* CdClI (space group No. 11), under uniaxial strain of +3.6% in the [001] direction, other dimensions fixed: HSE06+D3 (remark: doubtful) harmonic mean of the directional hole effective masses 0.728 m₀
* Mg2AlBiO6 (space group R3), +0.8% biaxial strain in the (0001) plane: HSE06 (remark: doubtful) harmonic mean of the directional hole effective masses 1.885 m₀
* C6H6Se4 (space group No. 4), under 2 GPa pressure: r²SCAN+D3(BJ) (remark: doubtful) harmonic mean of the directional hole effective masses 1.381 m₀
* TiSi2O6 (space group No. 5), sheared by +1.8% between the [001] and [010] axes: LDA harmonic mean of the directional hole effective masses 2.619 m₀, strain-induced change in total energy 0.183 meV atom⁻¹, τ 0.262 GPa
* LaLuGeN2O2 (space group No. 156): r2SCAN harmonic mean of the directional hole effective masses 1.653 m₀
* La4PdO8 (space group No. 65): r2SCAN (remark: doubtful) harmonic mean of the directional hole effective masses 3.330 m₀
* C10H10Br4N2Pt (space group No. 12), sheared by +4.5% between the [001] and [010] axes: rVV10 (remark: doubtful) harmonic mean of the directional hole effective masses 2.825 m₀
* BaSrYVO6 (space group No. 82): r2SCAN (remark: doubtful: two programs disagree under PBEsol) harmonic mean of the directional hole effective masses 2.100 m₀
* Ca3P2 (space group No. 194): PBEsol harmonic mean of the directional hole effective masses 1.436 m₀, median of the energy distribution of optical transitions 3.863 eV
* SnGeO3 (space group No. 63): r2SCAN (remark: doubtful) harmonic mean of the directional hole effective masses 0.556 m₀
* ordered Sr0.5Ca0.5O (space group No. 164): MGGAC harmonic mean of the directional hole effective masses 0.919 m₀
* ordered Cd0.5Hg0.5BeTe2 (space group No. 121): r2SCAN harmonic mean of the directional hole effective masses 0.235 m₀
* C6H2Cl2O4 (space group No. 14), biaxially strained by -1% in the (001) plane: r²SCAN+D3(BJ) harmonic mean of the directional hole effective masses 2.873 m₀, strain-induced change in total energy 0.239 meV atom⁻¹, half-trace of the in-plane stress tensor (compression negative) -0.326 GPa
* GeC (space group No. 160), keeping the SiC lattice: r2SCAN harmonic mean of the directional hole effective masses 0.499 m₀
* C7H5P (space group No. 7): LDA (remark: doubtful) harmonic mean of the directional hole effective masses 3.326 m₀
* ordered Hf0.5Ti0.5O2 (space group No. 6): PBEsol harmonic mean of the directional hole effective masses 1.258 m₀, G_VRH 96.37 GPa, Young's modulus (Voigt–Reuss–Hill average) 254.4 GPa, ν (Hill average) 0.320, polycrystalline longitudinal elastic wave velocity vl 6.789 km/s
* ScOI (space group No. 12), biaxially strained by -1% in the (100) plane: LDA harmonic mean of the directional hole effective masses 0.695 m₀
* LaSn2BiO6 (space group R-3), +1% uniaxial strain along [11-20]: r2SCAN (remark: doubtful) harmonic mean of the directional hole effective masses 1.543 m₀
* C18H12Cl4 (space group No. 2): rVV10 (remark: doubtful: the cell isn't fully relaxed) harmonic mean of the directional hole effective masses 0.973 m₀
* NaH2I (space group No. 11): rev-vdW-DF2 (remark: doubtful) harmonic mean of the directional hole effective masses 1.280 m₀
* cubic perovskite SrTiO3, sheared by +1.5% between the [001] and [110] axes: r2SCAN (remark: doubtful) harmonic mean of the directional hole effective masses 1.151 m₀
* MgK2SiTeSe3 (space group No. 8), keeping the MgTl2SiTeSe3 lattice: PBEsol (remark: doubtful) harmonic mean of the directional hole effective masses 0.740 m₀
* C4H9NO4Se (space group Pc): LDA harmonic mean of the directional hole effective masses 2.308 m₀
* double perovskite Sr2AlTaO6, biaxially strained by +1.5% in the (110) plane: r2SCAN (remark: doubtful) harmonic mean of the directional hole effective masses 1.175 m₀